Crystal & Symmetry & System & Functional & Remark & Result \\
\hline
Ti5Si4 & P4_12_12, no. 92 & dilute Sc solute & DFT (r2SCAN) & - & Sc solution energy E_sol -1.10 eV; Sc solution enthalpy at saturation 0.14 eV; misfit volume of Sc 5.7 Å3 \\
ilmenite-type MgMnO3 & - & - & r2SCAN+U & - & surface V_O formation energy 3.10 eV \\
P2Te3 & R-3m, no. 166 & - & r2SCAN+D4 & - & V/N 26.1 Å³ per atom \\
Li3Ni4Si2 & P-3m1, no. 164 & - & DFT (r2SCAN) & - & total magnetic moment per atom 0.00 Bohr magnetons per atom \\
AlSiPo & R-3m, no. 166 & - & DFT (r2SCAN) & - & shear modulus μ 16 GPa; elastic modulus (E) 39 GPa \\
Ag2CdSiTe2Se2 & C2, no. 5 & - & hybrid DFT (HSE06) & - & calculated minimum direct energy gap 1.59 eV; calculated Eg^SOC 1.43 eV \\
manganese antimonate & P-31m, no. 162 & (0001) facet & r2SCAN+rVV10 & - & χ (semilocal DFT) 4.72 eV; semilocal ionization energy 6.00 eV \\
Nb4AlC2 & Cmcm, no. 63 & - & DFT (PBEsol) & - & theoretical density 7.28 g cm⁻³; density of states at the Fermi energy 0.43 per eV per atom \\
PbHo2Te4 & P2/m, no. 10 & (001) facet & DFT (r2SCAN) & may be polar & surface formation energy 0.57 J/m² \\
rhodium germanide & Pnma, no. 62 & (111) facet & DFT (r2SCAN) & - & work function φ 4.44 eV \\
Hf2Ni7 & C2/m & - & DFT (r2SCAN) & - & theoretical density 11.40 g cm⁻³; energy relative to competing phases 16 meV/atom; cohesion energy 5.46 eV per atom; density of states at the Fermi energy 0.79 per eV per atom \\
Mn3Pt5 & Cmmm & (001) surface & DFT (r2SCAN) & - & surface formation energy 2.07 J/m² \\